Simulation summary

[HSE06] Cd3SeS2 (Fdd2), In atom occupying a Cd lattice site, 16b site (0.01, 0.08, 0.5): donor level (+/0) above E_v = 1.87 eV, donor level (+/0) below E_c = 0.02 eV
[HSE06] In3P2O8 (I-43d), Cl atom occupying an O lattice site, Wyckoff position 48e at (0.04, 0.38, 0.13): transition level (+/-) above E_v = 3.01 eV, transition level (+/-) below E_c = 1.47 eV
[HSE06] W2O11P2 (Pnma), C atom occupying an O lattice site, Wyckoff 4c, x = 0.33, y = 0.25, z = 0.52: double donor level (2+/+) above E_v = 2.56 eV, double donor level (2+/+) below E_c = 1.39 eV, donor level (+/0) above E_v = 2.98 eV, donor level (+/0) below E_c = 0.98 eV
[PBE0] monoclinic zirconium(IV) oxide, N atom occupying an O lattice site adjacent to an interstitial H atom (remark: N_O–H_i(+5) may not be converged): transition level (5+/2+) above E_v = 1.60 eV